When beta-Ga2O3 in C2/m (share: 35.5) is calculated with HSE06's form, relaxed, the hole self-trapping energy (hybrid functional, relaxed) is 0.64 eV and the hybrid-functional STH level depth at the hybrid-optimized geometry is 2.15 eV.